DFT-PBEsol gives Fe6Si2B in P-62m a λ_ep (minority spin) of 0.68 and a spin-resolved λ_tr for the minority channel of 0.67.
DFT-r2SCAN gives monoclinic cobalt monogermanide an electron-phonon coupling strength of 0.28, a partial λ of the lowest three phonon branches relative to λ_tot of 27 %, a superconducting transition temperature of 0.00 K, a superconducting critical temperature T_c (anisotropic calculation) of 0.00 K, a renormalized Sommerfeld coefficient γ_0(1 + λ_ep) of 2.8 mJ/(K² mol of formula units) and a density of states at the Fermi level for both spins of 0.47 per eV per atom.
PBEsol + SOC gives PdAu2Zn2 in R-3m an electron-phonon coupling strength of 0.28, a partial λ of the lowest three phonon branches relative to λ_tot of 55 %, a superconducting transition temperature of 0.00 K, a superconducting critical temperature T_c (anisotropic calculation) of 0.00 K, a renormalized Sommerfeld coefficient γ_0(1 + λ_ep) of 3.1 mJ/(K² mol of formula units) and a density of states at the Fermi level for both spins of 0.21 per eV per atom.
DFT-PBEsol predicts that GdCo2B2 in I4/mmm, #139 has a λ_ep (minority spin) of 0.20 and a spin-resolved λ_tr for the minority channel of 0.21.
DFT-r2SCAN predicts that BaPdSb2 in Cmcm, #63 has an electron-phonon coupling strength of 0.37, a partial λ of the lowest three phonon branches relative to λ_tot of 22 %, a superconducting transition temperature of 0.00 K, a superconducting critical temperature T_c (anisotropic calculation) of 0.11 K, a renormalized Sommerfeld coefficient γ_0(1 + λ_ep) of 3.6 mJ/(K² mol of formula units) and a density of states at the Fermi level for both spins of 0.28 per eV per atom.
PBEsol + SOC gives Hf4BN3 in Pm-3m an electron-phonon coupling strength of 0.52, a partial λ of the lowest three phonon branches relative to λ_tot of 26 %, a superconducting transition temperature of 2.2 K, a superconducting critical temperature T_c (anisotropic calculation) of 2.6 K, a McMillan superconducting critical temperature of 2.8 K and an Allen-Dynes superconducting critical temperature of 2.8 K.
DFT-PBEsol predicts that La2Ni3Si2 in P2_1/c, #14 has an electron-phonon coupling strength of 0.48, a partial λ of the lowest three phonon branches relative to λ_tot of 10 %, a superconducting transition temperature of 0.74 K, a superconducting critical temperature T_c (anisotropic calculation) of 0.75 K, a McMillan superconducting critical temperature of 0.87 K and an Allen-Dynes superconducting critical temperature of 0.89 K.
DFT-r2SCAN predicts that Sc3Ge2 in P4/mbm has an electron-phonon coupling strength of 0.50, a partial λ of the lowest three phonon branches relative to λ_tot of 19 %, a superconducting transition temperature of 1.4 K, a superconducting critical temperature T_c (anisotropic calculation) of 2.8 K, a McMillan superconducting critical temperature of 1.6 K and an Allen-Dynes superconducting critical temperature of 1.6 K.